Relaxed structures from a DFT study of a Si vacancy near the interface of SiO2 on the polar faces of 4H-SiC (model 3)

They can include metastable forms and reference structures, such as a clean host or a free molecule. Learned potentials proposed many of the starting structures, and made any amorphous part.

A periodic cell (C91H8O62Si118, charge +1, net moment 1 μB), relaxed in r2SCAN:
279
Lattice="11.0972 0 0 -0.4268 11.089 0 -0.2774 0.1456 26.3739" pbc="T T T"
C 4.131 4.495 0.622
C 3.29 7.476 0.586
C 0.051 0.042 0.734
C 8.044 0.783 0.658
C 5.037 1.514 0.694
C 1.972 2.174 0.744
C 10.14 3.001 0.716
C 7.131 3.751 0.678
C 1.167 5.211 0.74
C 5.521 9.641 0.669
C 9.309 5.953 0.778
C 6.325 6.701 0.755
C 0.345 8.158 0.782
C 8.524 8.979 0.81
C 2.425 10.397 0.83
Si 3.727 2.742 1.23
Si 9.784 1.251 1.26
Si 6.745 2.013 1.304
Si 0.738 3.486 1.323
Si 8.855 4.228 1.304
Si 5.858 4.976 1.308
Si 2.874 5.733 1.268
Si 8.044 7.194 1.327
Si 5.028 7.933 1.293
Si 4.199 10.873 1.273
Si -0.094 6.442 1.357
Si 2.041 8.645 1.365
Si 10.244 9.434 1.394
Si 7.187 10.177 1.357
Si 1.637 0.531 1.607
C 9.743 1.255 3.189
C 6.739 2 3.193
C 3.736 2.742 3.16
C 0.76 3.478 3.219
C 8.866 4.217 3.203
C 5.871 4.965 3.195
C 2.895 5.714 3.179
C -0.085 6.439 3.244
C 8.032 7.199 3.219
C 5.024 7.923 3.194
C 7.178 10.144 3.232
C 4.181 10.867 3.192
C 2.053 8.645 3.255
C 10.192 9.404 3.275
C 1.628 0.522 3.4
Si 6.314 0.277 3.839
Si 8.453 2.488 3.822
Si 5.452 3.236 3.809
Si 2.471 3.981 3.817
Si 10.578 4.715 3.846
Si 7.591 5.457 3.824
Si 4.595 6.197 3.828
Si 6.738 8.411 3.838
Si 3.358 1.026 3.873
Si 0.325 1.771 3.891
Si 1.621 6.923 3.866
Si 9.741 7.674 3.87
Si 3.756 9.148 3.853
Si 0.782 9.863 3.933
Si 8.894 10.629 3.859
C 6.317 0.266 5.737
C 8.453 2.484 5.726
C 5.462 3.23 5.711
C 2.477 3.972 5.725
C 10.588 4.711 5.746
C 7.594 5.451 5.724
C 4.598 6.189 5.732
C 6.737 8.398 5.739
C 3.346 1.016 5.762
C 0.336 1.757 5.774
C 1.625 6.921 5.765
C 9.739 7.663 5.77
C 3.755 9.145 5.755
C 0.778 9.869 5.811
C 8.885 10.613 5.756
Si 6.741 1.995 6.339
Si 3.762 2.746 6.349
Si 8.877 4.218 6.34
Si 5.885 4.958 6.338
Si 1.628 0.521 6.386
Si 9.728 1.25 6.364
Si 0.773 3.483 6.368
Si 2.897 5.689 6.373
Si -0.077 6.429 6.389
Si 8.026 7.17 6.362
Si 5.029 7.907 6.367
Si 2.056 8.638 6.406
Si 10.162 9.382 6.406
Si 7.172 10.117 6.361
Si 4.188 10.865 6.374
C 9.729 1.234 8.242
C 6.741 1.988 8.229
C 3.759 2.742 8.231
C 8.885 4.219 8.225
C 5.887 4.956 8.23
C 1.625 0.514 8.282
C 0.775 3.467 8.262
C 2.891 5.681 8.277
C -0.067 6.425 8.296
C 8.036 7.167 8.256
C 5.026 7.898 8.264
C 2.052 8.633 8.305
C 10.168 9.377 8.308
C 7.172 10.102 8.256
C 4.181 10.859 8.264
Si 8.022 0.743 8.849
Si 10.149 2.962 8.835
Si 7.176 3.722 8.829
Si 5.023 1.507 8.86
Si 2.069 2.243 8.879
Si 4.18 4.456 8.868
Si 1.192 5.172 8.933
Si 9.32 5.941 8.886
Si 6.329 6.682 8.867
Si 3.324 7.394 8.924
Si 8.461 8.88 8.916
Si 5.461 9.622 8.883
Si 2.477 10.364 8.904
Si -0.513 11.11 8.912
Si 0.348 8.145 8.954
C 8.003 0.724 10.732
C 10.124 2.934 10.696
C 7.187 3.727 10.704
C 5.013 1.513 10.754
C 2.096 2.231 10.772
C 4.186 4.461 10.757
C 9.343 5.941 10.79
C 6.344 6.691 10.753
C 3.314 7.374 10.843
C 8.475 8.873 10.837
C 5.454 9.617 10.777
C 2.479 10.358 10.807
C -0.514 11.12 10.838
C 1.184 5.126 10.89
C 0.356 8.139 10.893
Si 6.739 1.995 11.278
Si 8.908 4.204 11.303
Si 5.906 4.964 11.304
Si 1.653 0.526 11.401
Si 9.66 1.246 11.389
Si 3.785 2.776 11.435
Si 0.72 3.33 11.398
Si 8.05 7.13 11.444
Si 5.039 7.886 11.396
Si 7.167 10.099 11.393
Si 4.189 10.872 11.385
Si 2.905 5.628 11.473
Si -0.058 6.393 11.508
Si 2.075 8.648 11.482
Si 10.171 9.395 11.502
C 6.736 1.986 13.092
C 8.959 4.204 13.142
C 5.912 4.989 13.128
C 1.634 0.664 13.32
C 5.05 7.884 13.278
C 7.171 10.103 13.277
C 4.197 10.924 13.268
C 9.661 1.312 13.373
Si 0.295 2.018 13.396
C 2.959 5.526 13.424
C 8.072 7.096 13.387
C 2.11 8.696 13.401
C 3.793 2.928 13.45
C 0 6.383 13.482
C 10.187 9.446 13.455
Si 6.342 0.325 13.778
Si 3.39 1.115 13.91
Si 8.292 2.622 13.872
Si 5.701 3.311 13.902
C 2.884 4.059 13.944
Si 7.57 5.258 13.896
Si 4.689 6.133 13.88
Si 6.769 8.342 13.868
Si 9.755 7.683 14.048
Si 3.869 9.183 13.966
Si 0.82 10.001 14.019
Si 8.82 10.66 14.007
Si 10.345 4.798 14.13
Si 1.748 6.935 14.056
O 0.167 3.28 14.643
C 7.196 3.72 15.117
O 2.49 3.925 15.322
O 6.465 0.545 15.392
O 3.471 0.867 15.528
O 4.816 5.926 15.499
H 9.73 7.741 15.523
O 6.702 8.214 15.494
O 9.785 5.103 15.636
O 2.026 7.292 15.643
O 4.249 9.203 15.593
O 8.489 10.698 15.644
O 1 10.232 15.659
Si 1.193 3.187 16.005
H 7.192 3.73 16.202
Si 2.245 0.33 16.431
O 1.282 1.665 16.479
Si 5.542 8.742 16.501
Si 7.123 11.1 16.464
Si 10.469 5.203 17.097
Si 4.594 6.05 17.089
O 0.386 3.923 17.179
O 0.349 6.438 17.225
Si 1.856 6.943 17.22
O 6.323 9.934 17.284
O 7.896 1.217 17.461
O 3.041 5.885 17.529
O 5.096 7.549 17.5
O 5.404 4.879 17.82
O 2.358 10.962 17.859
O 9.366 5.49 18.217
O 1.863 7.977 18.466
Si 7.573 1.711 18.95
O 7.01 3.226 18.973
Si 5.703 4.149 19.229
O 10.509 7.732 19.465
Si 2.472 10.693 19.458
Si 9.633 6.362 19.59
O 6.483 0.752 19.679
O 4.45 3.238 19.698
O 8.975 1.632 19.758
Si 0.904 8.308 19.765
O 3.773 9.756 19.812
O 1.105 9.918 19.908
O 8.175 6.795 20.092
O 2.994 1.053 20.174
O 6.009 5.282 20.334
O 5.809 7.936 20.439
O 10.465 5.296 20.488
Si 6.73 6.652 20.801
Si 3.834 2.266 20.852
Si 4.706 9.022 20.947
O 1.32 7.672 21.199
Si 6.26 0.656 21.298
Si 9.059 1.69 21.369
O 5.034 1.614 21.72
O 5.523 10.212 21.698
O 2.912 3.122 21.845
O 9.444 3.183 21.789
Si 10.332 4.516 21.897
O 10.133 0.655 21.974
O 7.61 1.243 21.968
O 3.753 8.219 21.964
O 2.772 5.748 22.109
Si 2.454 7.328 22.304
O 7.03 6.504 22.389
O 0.662 4.194 22.544
Si 2.264 4.325 22.694
O 9.518 5.508 22.841
O 8.764 9.642 23.241
Si 9.523 11.064 23.425
Si 8.154 6.048 23.456
O 2.041 7.62 23.874
O -0.104 11.033 24.092
O 2.649 4.264 24.274
O 8.669 7.301 24.316
O 9.046 0.83 24.446
Si 8.077 8.769 24.419
O 7.594 5.017 24.529
O 6.471 8.653 24.512
O 7.214 2.465 24.649
O 5.209 4.023 24.633
O 3.982 9.113 24.678
O 5.96 11.136 24.661
O 4.12 6.403 24.762
Si 3.911 4.827 25.139
Si 3.202 7.73 25.057
Si 7.613 1.007 25.177
Si 6.712 3.867 25.206
Si 5.399 9.696 25.185
Si 0.841 0.383 25.55
O 1.386 1.955 25.697
O 8.563 9.457 25.789
O 1.759 10.531 25.778
H 4.764 1.642 25.969
H 9.898 3.166 25.991
H 0.843 5.351 26.014
H 6.066 6.841 26.034
H 9.072 6.116 26.063
H 0.07 8.314 26.058

A periodic cell (C91H8O62Si118, charge -2, net moment 2 μB), relaxed in r2SCAN:
279
Lattice="11.0972 0 0 -0.4268 11.089 0 -0.2774 0.1456 26.3739" pbc="T T T"
C 4.122 4.499 0.592
C 3.276 7.488 0.566
C 0.042 0.056 0.739
C 8.036 0.794 0.66
C 5.031 1.53 0.687
C 1.96 2.187 0.742
C 10.131 3.016 0.716
C 7.136 3.77 0.661
C 1.155 5.225 0.731
C 6.315 6.713 0.745
C 5.512 9.651 0.661
C 9.299 5.972 0.776
C 0.335 8.177 0.778
C 8.514 8.985 0.806
C 2.42 10.414 0.832
Si 3.717 2.756 1.228
Si 9.775 1.268 1.268
Si 6.74 2.033 1.299
Si 0.728 3.502 1.327
Si 8.85 4.247 1.31
Si 5.85 4.986 1.293
Si 2.867 5.744 1.253
Si 8.031 7.207 1.333
Si 5.014 7.945 1.286
Si 4.193 10.889 1.274
Si -0.104 6.46 1.357
Si 2.033 8.66 1.362
Si 10.231 9.449 1.399
Si 7.178 10.188 1.357
Si 1.628 0.547 1.612
C 9.732 1.279 3.189
C 6.729 2.025 3.186
C 3.724 2.764 3.153
C 0.749 3.502 3.217
C 8.856 4.24 3.201
C 5.86 4.984 3.18
C 2.886 5.734 3.163
C -0.096 6.463 3.238
C 8.019 7.22 3.216
C 5.011 7.945 3.182
C 2.041 8.669 3.247
C 7.168 10.167 3.226
C 4.171 10.892 3.186
C 10.179 9.429 3.272
C 1.617 0.547 3.399
Si 6.303 0.301 3.843
Si 8.441 2.513 3.831
Si 5.438 3.259 3.815
Si 2.46 4.005 3.823
Si 7.578 5.478 3.831
Si 4.585 6.219 3.825
Si 6.725 8.435 3.841
Si 3.346 1.051 3.882
Si 0.314 1.796 3.903
Si 10.567 4.74 3.856
Si 1.612 6.947 3.866
Si 9.728 7.699 3.875
Si 3.744 9.172 3.855
Si 0.769 9.89 3.941
Si 8.881 10.655 3.869
C 6.302 0.297 5.731
C 8.439 2.515 5.724
C 5.444 3.259 5.709
C 2.464 4.003 5.721
C 10.575 4.742 5.744
C 7.58 5.479 5.721
C 4.589 6.22 5.716
C 6.724 8.431 5.728
C 3.741 9.176 5.744
C 3.331 1.048 5.763
C 0.323 1.79 5.777
C 1.613 6.955 5.753
C 9.722 7.698 5.76
C 0.762 9.906 5.808
C 8.87 10.65 5.756
Si 5.868 4.987 6.349
Si 1.613 0.557 6.413
Si 9.716 1.288 6.387
Si 6.726 2.025 6.351
Si 3.743 2.776 6.374
Si 0.761 3.517 6.39
Si 8.866 4.246 6.359
Si 2.889 5.724 6.378
Si -0.093 6.467 6.393
Si 8.01 7.203 6.369
Si 5.018 7.94 6.37
Si 2.041 8.674 6.412
Si 10.145 9.418 6.417
Si 7.157 10.151 6.373
Si 4.172 10.896 6.386
C 6.723 2.021 8.222
C 3.735 2.774 8.246
C 8.874 4.251 8.229
C 5.867 4.989 8.224
C 8.015 7.206 8.244
C 5.015 7.94 8.247
C 1.608 0.559 8.299
C 9.719 1.282 8.252
C 0.765 3.515 8.268
C 2.884 5.728 8.257
C -0.088 6.477 8.273
C 2.033 8.682 8.288
C 10.146 9.422 8.3
C 7.156 10.143 8.253
C 4.16 10.892 8.258
Si 7.159 3.755 8.841
Si 10.991 0.061 8.943
Si 8.011 0.785 8.868
Si 5.006 1.536 8.88
Si 2.043 2.289 8.942
Si 10.15 3.006 8.886
Si 4.156 4.493 8.896
Si 1.181 5.239 8.928
Si 9.301 5.981 8.889
Si 6.308 6.716 8.873
Si 3.309 7.449 8.921
Si 8.443 8.918 8.929
Si 5.441 9.663 8.897
Si 2.457 10.404 8.935
Si 0.332 8.197 8.957
C 8.005 0.771 10.729
C 4.996 1.534 10.746
C 10.151 2.996 10.749
C 7.164 3.756 10.695
C 6.316 6.721 10.741
C -0.115 0.069 10.842
C 2.048 2.295 10.841
C 4.15 4.497 10.767
C 1.174 5.241 10.81
C 9.315 5.986 10.763
C 3.301 7.451 10.796
C 8.451 8.909 10.833
C 5.434 9.662 10.777
C 2.447 10.407 10.827
C 0.334 8.208 10.868
Si 6.721 2.022 11.29
Si 8.886 4.247 11.327
Si 5.872 4.988 11.313
Si 9.668 1.302 11.441
Si 8.021 7.16 11.447
Si 5.013 7.924 11.399
Si 7.148 10.145 11.398
Si 4.156 10.906 11.428
Si 1.603 0.57 11.467
Si 3.767 2.796 11.5
Si 0.75 3.523 11.47
Si 2.873 5.713 11.486
Si -0.086 6.471 11.483
Si 2.051 8.685 11.517
Si 10.148 9.441 11.526
C 6.737 1.992 13.095
C 8.905 4.265 13.138
C 5.87 4.997 13.12
C 1.592 0.59 13.34
C 9.607 1.297 13.35
C 0.555 3.483 13.301
C 2.898 5.814 13.31
C 5.034 7.893 13.264
C 7.129 10.118 13.265
C 4.156 10.894 13.326
C 3.946 2.694 13.375
C -0.077 6.488 13.38
C 8.025 7.119 13.366
C 2.063 8.703 13.462
C 10.146 9.466 13.474
Si 6.303 0.341 13.781
Si 4.601 6.124 13.839
Si 6.733 8.357 13.844
Si 0.237 1.789 13.907
Si 8.294 2.663 13.862
Si 5.657 3.312 13.884
Si 7.54 5.269 13.892
Si 3.307 1.087 13.975
Si 10.521 4.774 13.959
Si 1.646 6.921 14.048
Si 9.717 7.684 14.023
Si 3.837 9.149 13.977
Si 8.769 10.668 13.997
Si 0.803 9.983 14.074
C 7.164 3.728 15.109
O 6.415 0.546 15.403
O -0.011 1.628 15.499
O 10.138 4.905 15.546
O 4.841 5.953 15.458
H 9.695 7.678 15.502
O 6.694 8.258 15.471
O 3.218 0.998 15.616
O 4.203 9.119 15.614
O 8.429 10.656 15.632
O 1.663 7.011 15.711
O 1.003 10.177 15.724
H 7.192 3.729 16.193
O 1.127 3.805 16.465
Si 5.53 8.718 16.498
Si 7.083 11.077 16.451
Si 2.261 0.173 16.638
Si 0.479 2.398 16.84
Si 10.677 4.637 17.097
Si 4.706 6.014 17.051
Si 1.818 6.596 17.275
O 6.273 9.93 17.29
O 1.352 1.205 17.526
O 7.896 1.171 17.46
O 3.196 5.804 17.516
O 5.21 7.499 17.512
O 10.33 3.075 17.672
O 5.544 4.836 17.769
O 0.593 5.742 17.811
O 2.751 10.582 17.787
O 9.389 5.452 17.945
O 1.85 7.818 18.369
Si 7.638 1.664 18.946
O 7.082 3.174 19.032
Si 5.766 4.101 19.182
Si 9.69 6.234 19.314
O 10.524 7.663 19.419
Si 2.617 10.526 19.393
O 4.514 3.167 19.635
O 6.551 0.69 19.691
Si 0.939 8.194 19.662
O 9.017 1.537 19.787
O 1.207 9.806 19.811
O 8.23 6.657 19.928
O 3.879 9.61 19.883
O 3.114 0.92 20.077
O 6.007 5.23 20.316
O 10.439 5.194 20.358
O 5.946 7.884 20.477
Si 6.845 6.556 20.713
Si 3.892 2.17 20.756
Si 4.823 8.925 20.999
O 1.404 7.608 21.13
Si 6.309 0.595 21.296
Si 9.075 1.677 21.379
O 5.066 1.544 21.691
O 5.603 10.152 21.746
O 2.961 3.033 21.759
O 9.429 3.18 21.805
Si 10.375 4.491 21.788
O 10.164 0.668 22.014
O 7.638 1.208 22
O 3.866 8.106 22.013
O 2.829 5.683 22.083
O 7.176 6.399 22.307
Si 2.508 7.266 22.251
O 0.717 4.117 22.413
Si 2.313 4.241 22.602
O 9.684 5.511 22.824
O 8.746 9.645 23.248
Si 8.282 5.997 23.398
Si 9.516 11.059 23.44
O 2.051 7.594 23.821
O -0.114 11.003 24.116
O 2.702 4.191 24.199
O 8.69 7.281 24.283
Si 8.074 8.738 24.407
O 9.053 0.83 24.474
O 7.729 4.951 24.479
O 6.467 8.62 24.519
O 5.268 4.097 24.605
O 7.178 2.444 24.653
O 3.978 9.112 24.669
O 5.976 11.111 24.657
O 4.099 6.399 24.75
Si 3.185 7.728 25.022
Si 3.915 4.815 25.096
Si 7.609 1 25.181
Si 6.759 3.885 25.181
Si 5.399 9.68 25.18
Si 0.829 0.391 25.559
O 1.366 1.966 25.694
O 8.557 9.431 25.78
O 1.756 10.552 25.78
H 4.76 1.659 25.962
H 9.889 3.184 25.991
H 0.823 5.363 26.006
H 6.059 6.855 26.025
H 9.054 6.133 26.06
H 0.055 8.335 26.054

A periodic cell (C91H8O62Si118, charge -3, net moment 1 μB), relaxed in r2SCAN:
279
Lattice="11.0972 0 0 -0.4268 11.089 0 -0.2774 0.1456 26.3739" pbc="T T T"
C 4.121 4.5 0.592
C 3.275 7.489 0.564
C 0.04 0.056 0.738
C 8.035 0.795 0.659
C 5.03 1.531 0.686
C 1.96 2.188 0.741
C 10.131 3.017 0.716
C 7.136 3.771 0.66
C 1.154 5.225 0.73
C 6.314 6.714 0.745
C 5.512 9.651 0.661
C 9.299 5.972 0.774
C 0.335 8.178 0.777
C 8.514 8.986 0.805
C 2.419 10.415 0.83
Si 3.716 2.757 1.231
Si 9.774 1.269 1.271
Si 6.739 2.034 1.302
Si 0.727 3.503 1.33
Si 8.85 4.248 1.313
Si 5.85 4.987 1.296
Si 2.866 5.745 1.255
Si 8.031 7.208 1.336
Si 5.013 7.945 1.288
Si 4.192 10.89 1.277
Si -0.104 6.461 1.359
Si 2.032 8.661 1.364
Si 10.231 9.449 1.402
Si 7.178 10.189 1.359
Si 1.628 0.548 1.614
C 9.732 1.28 3.188
C 6.728 2.026 3.184
C 3.723 2.765 3.152
C 0.748 3.502 3.216
C 8.856 4.241 3.2
C 5.859 4.984 3.179
C 2.885 5.735 3.162
C -0.097 6.463 3.236
C 8.019 7.221 3.214
C 5.01 7.945 3.18
C 2.041 8.669 3.245
C 7.168 10.167 3.224
C 4.171 10.892 3.185
C 10.179 9.429 3.271
C 1.616 0.547 3.397
Si 6.303 0.302 3.846
Si 8.441 2.514 3.835
Si 5.437 3.26 3.819
Si 2.459 4.006 3.828
Si 7.577 5.479 3.834
Si 4.584 6.22 3.829
Si 6.725 8.436 3.844
Si 3.345 1.052 3.886
Si 0.314 1.797 3.908
Si 10.567 4.74 3.86
Si 1.611 6.948 3.87
Si 9.728 7.699 3.879
Si 3.744 9.172 3.858
Si 0.768 9.89 3.944
Si 8.881 10.656 3.873
C 6.301 0.297 5.729
C 8.439 2.515 5.722
C 5.443 3.259 5.707
C 2.463 4.004 5.721
C 10.575 4.742 5.743
C 7.579 5.479 5.719
C 4.587 6.221 5.715
C 6.724 8.432 5.726
C 3.74 9.177 5.742
C 3.33 1.049 5.762
C 0.323 1.791 5.776
C 1.612 6.955 5.752
C 9.722 7.698 5.76
C 0.761 9.907 5.806
C 8.87 10.65 5.754
Si 1.612 0.557 6.42
Si 9.715 1.288 6.392
Si 6.725 2.026 6.356
Si 3.741 2.778 6.381
Si 0.76 3.517 6.399
Si 8.866 4.247 6.364
Si 5.867 4.988 6.355
Si 2.888 5.724 6.387
Si -0.092 6.467 6.401
Si 8.009 7.204 6.374
Si 5.017 7.941 6.375
Si 2.04 8.675 6.416
Si 10.145 9.418 6.423
Si 7.157 10.152 6.378
Si 4.171 10.896 6.39
C 9.718 1.282 8.249
C 6.722 2.022 8.221
C 3.733 2.775 8.246
C 8.872 4.252 8.226
C 5.865 4.99 8.223
C 8.015 7.207 8.243
C 5.015 7.941 8.244
C 1.606 0.559 8.297
C 0.763 3.515 8.268
C 2.883 5.729 8.258
C -0.087 6.475 8.274
C 2.032 8.682 8.285
C 10.145 9.422 8.299
C 7.156 10.144 8.251
C 4.16 10.893 8.256
Si 7.158 3.757 8.846
Si 10.99 0.062 8.95
Si 8.011 0.787 8.874
Si 5.003 1.538 8.885
Si 10.148 3.007 8.897
Si 4.153 4.495 8.906
Si 1.182 5.235 8.948
Si 9.301 5.98 8.895
Si 6.308 6.717 8.877
Si 3.308 7.451 8.928
Si 8.442 8.919 8.934
Si 5.441 9.665 8.901
Si 2.456 10.404 8.94
Si 2.038 2.29 8.954
Si 0.332 8.195 8.964
C 8.005 0.773 10.729
C 4.995 1.535 10.745
C 10.151 2.996 10.744
C 7.163 3.758 10.694
C 6.316 6.723 10.74
C 10.98 0.068 10.842
C 2.046 2.291 10.84
C 4.15 4.498 10.77
C 1.178 5.236 10.82
C 9.315 5.985 10.762
C 3.304 7.454 10.79
C 8.45 8.909 10.831
C 5.435 9.665 10.775
C 2.446 10.406 10.823
C 0.334 8.207 10.866
Si 6.72 2.024 11.292
Si 8.89 4.243 11.332
Si 5.87 4.988 11.319
Si 5.012 7.927 11.402
Si 7.149 10.147 11.401
Si 4.153 10.907 11.43
Si 1.602 0.571 11.471
Si 9.67 1.31 11.452
Si 3.758 2.799 11.501
Si 0.752 3.515 11.534
Si 2.875 5.717 11.522
Si -0.079 6.462 11.489
Si 8.023 7.157 11.451
Si 2.054 8.682 11.52
Si 10.149 9.439 11.529
C 6.732 1.995 13.094
C 8.895 4.269 13.139
C 5.866 5.005 13.122
C 1.584 0.585 13.334
C 0.616 3.473 13.319
C 2.918 5.822 13.314
C 5.048 7.909 13.262
C 7.13 10.121 13.265
C 4.152 10.897 13.327
C 9.6 1.288 13.357
C 3.959 2.679 13.375
C -0.068 6.473 13.375
C 8.029 7.12 13.364
C 2.061 8.71 13.46
C 10.143 9.458 13.471
Si 6.301 0.344 13.777
Si 4.585 6.14 13.825
Si 6.739 8.362 13.84
Si 0.241 1.834 13.883
Si 8.297 2.665 13.855
Si 5.659 3.321 13.884
Si 10.563 4.719 13.933
Si 7.542 5.268 13.885
Si 3.289 1.085 13.972
Si 1.671 6.905 14.026
Si 9.73 7.666 14.016
Si 3.836 9.149 13.969
Si 8.771 10.67 13.993
Si 0.799 9.982 14.061
C 7.163 3.728 15.108
O 6.414 0.544 15.402
O 0.005 1.629 15.486
O 10.176 4.876 15.533
O 4.85 5.977 15.453
H 9.701 7.666 15.496
O 6.699 8.266 15.471
O 3.197 0.999 15.618
O 4.202 9.122 15.611
O 8.431 10.648 15.634
O 1.671 7.021 15.701
O 0.993 10.163 15.72
H 7.194 3.727 16.192
Si 7.083 11.07 16.442
Si 5.528 8.719 16.49
Si 2.239 0.165 16.628
O 1.142 3.785 16.561
Si 0.458 2.373 16.846
Si 4.698 6.025 17.038
Si 10.689 4.617 17.086
Si 1.812 6.601 17.256
O 6.27 9.931 17.291
O 1.317 1.169 17.54
O 7.896 1.164 17.457
O 3.192 5.81 17.517
O 5.207 7.506 17.515
O 10.29 3.053 17.652
O 5.535 4.845 17.766
O 0.572 5.768 17.799
O 2.743 10.581 17.78
O 9.384 5.432 17.943
O 1.851 7.819 18.367
Si 7.639 1.668 18.934
O 7.076 3.176 19.027
Si 5.762 4.106 19.17
Si 9.7 6.226 19.297
O 10.522 7.663 19.424
Si 2.613 10.526 19.381
O 4.513 3.171 19.635
O 6.552 0.696 19.689
Si 0.941 8.191 19.654
O 9.013 1.543 19.787
O 1.209 9.803 19.817
O 8.24 6.65 19.927
O 3.879 9.615 19.88
O 3.113 0.919 20.075
O 6.009 5.23 20.312
O 10.449 5.192 20.355
O 5.953 7.886 20.474
Si 3.891 2.17 20.75
Si 6.851 6.555 20.702
Si 4.826 8.927 20.988
O 1.406 7.605 21.127
Si 6.309 0.598 21.29
Si 9.071 1.682 21.377
O 5.063 1.544 21.689
O 5.606 10.153 21.74
O 2.961 3.031 21.758
O 9.431 3.182 21.809
Si 10.378 4.493 21.783
O 10.16 0.672 22.014
O 7.635 1.212 22.001
O 3.871 8.107 22.007
O 2.836 5.683 22.083
Si 2.512 7.267 22.244
O 7.176 6.397 22.301
O 0.718 4.12 22.415
Si 2.316 4.242 22.599
O 9.686 5.513 22.821
O 8.745 9.647 23.248
Si 8.281 5.997 23.391
Si 9.513 11.063 23.439
O 2.056 7.596 23.816
O -0.117 11.007 24.116
O 2.704 4.19 24.197
O 8.687 7.281 24.277
Si 8.073 8.738 24.406
O 9.051 0.832 24.474
O 7.729 4.951 24.474
O 6.467 8.623 24.519
O 5.269 4.099 24.605
O 7.177 2.446 24.652
O 4.1 6.399 24.749
O 3.979 9.112 24.668
O 5.974 11.112 24.657
Si 3.185 7.728 25.022
Si 3.915 4.816 25.097
Si 7.607 1.002 25.183
Si 6.76 3.887 25.182
Si 5.398 9.681 25.182
Si 0.826 0.392 25.561
O 1.364 1.968 25.692
O 8.56 9.428 25.778
O 1.754 10.553 25.777
H 4.758 1.66 25.961
H 9.888 3.184 25.991
H 0.822 5.363 26.005
H 6.059 6.855 26.024
H 9.054 6.133 26.059
H 0.054 8.336 26.054
